Simulation summary

amorphous indium-zinc oxide (2:1 In:Zn), Zn atom (neighbours O at 1.86, 1.98, 2.03 and 2.15 Å; H at 1.75 Å; nearest metal Zn at 3.04 Å; 1.75 Å from the defect) at interstitial H (charge 0; as H on metal; nearest metals Zn at 1.7 Å, In at 2.1 Å, Zn at 3.0 Å, Zn at 3.3 Å and In at 3.4 Å)
functional: LAK on r²SCAN geometries
remark: a learned potential made the glass; the structure isn't a minimum in HSE06; the isotropic part lacks core polarization; this form is never the stable one in HSE06
isotropic ⁶⁷Zn hyperfine coupling: -77.0 MHz
principal ⁶⁷Zn hyperfine value (smallest in size): -63.0 MHz
principal ⁶⁷Zn hyperfine value (middle in size): -68.0 MHz
principal ⁶⁷Zn hyperfine value (largest in size): -99.0 MHz

alpha-quartz silicon dioxide in P3221, trigonal, Fe at the Si position, spin-2 center in the -2 charge state, symmetry close to C2
functional: PBEsol on HSE06 geometries
net spin on all the Fe atoms: 3.61 electrons
net spin on all the O atoms: 0.36 electrons
net spin on all the Si atoms: 0.03 electrons

HfCp(NMe2)3 adsorbed on Si(111), with one H on each top Si atom, undissociated, 0.87 molecules/nm²
functional: r²SCAN+rVV10
remark: not checked against measurements
adsorption energy (negative if bound): -0.56 eV

monolayer SnSe (SnS type), +2% in-plane biaxial strain, relaxed starting from a polar phase
functional: r²SCAN
remark: not checked against measurements
2D stress along the armchair axis (positive if tensile): 0.57 N/m
2D stress along the zigzag axis (positive if tensile): 1.00 N/m

dissociative electron ionisation of isolated AlH2(AsH3) (products: AlH2, AsH3⁺, 2 e⁻)
functional: CCSD(T)//ωB97X-D3(BJ)
remark: not checked against measurements
thermochemical threshold energy at 0 K: 10.12 eV

gas-phase dissociation HfCl(OMe)2 → Hf(OMe)2 + Cl
functional: B2GP-PLYP-D3(BJ)//ωB97X-D3(BJ)
remark: not checked against measurements
bond dissociation energy at 0 K: 5.08 eV

bare monoclinic-phase HfO2 (001) substrate, C atom (in C2H5S; bonded to 3 H and C) of reacted EtSH (split into C2H5S (on Hf) and H (on O)), at a coverage of 0.95/nm²
functional: HSE06 ΔSCF on r²SCAN+rVV10 geometries
remark: not checked against measurements; the surface is metastable, as it has a lower form; other products may be lower
core-level C 1s binding-energy shift (relative to C bonded to 3 H and C in gaseous EtSH): -0.70 eV

HZO in Pc, monoclinic, interstitial N atom, polar orthorhombic phase, Hf and Zr in alternate (001) planes, charge -2, spin 1/2, about C1 symmetry, nucleus: O with 2 Zr at 2.03 to 2.61 Å and 2 Hf at 2.08 to 2.15 Å, 2.55 Å from the atom with the most spin
functional: r²SCAN on HSE06 geometries
remark: this charge is never the stable one
net spin on the atom (in its Voronoi cell): 0.026 electrons

[Co(NH3)4(OH)(H2O)]²⁺ in aqueous solution, octahedral coordination, spin singlet
functional: B3LYP-D4/C-PCM with no outer waters
shortest bond length from Co to ammonia: 1.934 Å
longest bond length from Co to ammonia: 1.983 Å
bond length from Co to hydroxide: 1.888 Å
bond length from Co to water: 1.993 Å

3C-silicon carbide in F-43m, cubic, Ba at the Si position, chemical potentials referenced to the elemental phases
functional: HSE
remark: not checked against measurements
formation energy with Fermi level in mid gap: 9.66 eV
most stable charge with Fermi level in mid gap: 1 e
formation energy with Fermi level at valence band top (charge +2): 7.76 eV
formation energy with Fermi level at valence band top (charge +1): 8.55 eV
formation energy with Fermi level at valence band top (charge 0): 9.80 eV
formation energy with Fermi level at valence band top (charge -1): 11.57 eV

nitrogen-on-oxygen substitutional defect in amorphous indium-gallium-zinc oxide (In:Ga:Zn molar ratio of 1:1:2), averaged over sites, Fermi level at EC, chemical potentials from ½N2 and ½O2
functional: HSE06 (relaxed in HSE06)
remark: a learned potential made the glass; not checked against measurements, and a related check on crystals missed
formation energy (charge +1): 5.73 eV
formation energy (charge 0): 4.65 eV
formation energy (charge -1): 3.60 eV

pseudomorphic V on Pd(110)
functional: r²SCAN+rVV10
biaxial misfit strain (positive if stretched) (against fcc (110) at the same volume per atom): 3.8 %

titanium mononitride in Fm-3m, cubic, densely packed B-step with triangular microfacets on the N termination of the (111) surface, stepped (221) surface, terraces 8.6 Å across, non-reconstructed one-layer step, edge termination of second-lowest PBEsol formation energy with chemical potentials halfway between their limits, most undercoordinated atom N (2 neighbors), N-enriched by 0.33 atoms per repeat length compared with bulk and terraces
functional: r²SCAN+rVV10 on rescaled PBEsol geometries
remark: such dipoles came out smaller than the few measured ones
step dipole moment per period (positive if it lowers the work function): -0.207 D

reaction Mo((CH3)3CN)2(N(CH3)2)2(g) + 4 N2H4(g) → Mo(s) + 12 HCN(g) + 17 H2(g)
functional: ωB97M(2) with measured sublimation enthalpies
remark: the same calculation in ωB97M-V missed its lab check
reaction enthalpy at 298 K: 14.23 eV

freestanding rutile-type TiO2 (P42/mnm) nanosheet with (100) faces and a thickness of 6 cation layers, 2×2 slab, coverage of 1 H2O per 54 Å² on each face
functional: PBEsol on r²SCAN+rVV10 geometries
remark: not checked against measurements; sensitive to the arrangement of H
magnitude of the difference between its faces' vacuum levels: 0.01 eV

reaction 2 Al(C2H5)3(g) + 1/2 [NiCl2]2(g) → Ni(s) + 2 Al(C2H5)2Cl(g) + C2H4(g) + C2H6(g)
functional: r²SCAN+rVV10//rev-vdW-DF2
remark: this method missed its lab check, putting depositions too far uphill
electronic reaction energy: -2.84 eV
reaction free energy with each gas at 1 bar (200 °C): -3.67 eV
reaction free energy with each gas at 1 bar (300 °C): -3.84 eV
reaction free energy with each gas at 1 bar (400 °C): -4.00 eV